Computed values

We ran GGA-PBE on HfSiC2 (space group #156) (ε_[1-100] = +3%, uniaxial) (remark: doubtful) and found that its directional harmonic mean hole mass ⟨1/m_h*⟩⁻¹ is 0.988 mₑ.

We ran GGA-PBEsol on Ge2SiC (space group #115) (+3% (001) biaxial strain) and found that its elastic stiffness coefficient c33 is 170.2 GPa, its elastic stiffness coefficient c44 is 90.85 GPa, its strain energy is 17.54 meV per atom, its average in-plane stress (σ_xx + σ_yy)/2 (tensile > 0) is 5.544 GPa, its ν (Hill average) is 0.196 and its longitudinal acoustic velocity (polycrystalline average) is 6.429 km/s.